Simulation summary

1. La4PSbBi2 [P2/m]: DFT-r2SCAN average DOS within approximately ±0.4 eV of the Fermi level 0.152 states/eV per atom